compound & symmetry & method & computed absorber energy bandgap (E$_g$) in the photodiode [eV] \\
\hline
AuAsS & Pca2$_1$, orthorhombic & HSE06, with r2SCAN's spin-orbit correction & 0.83 \\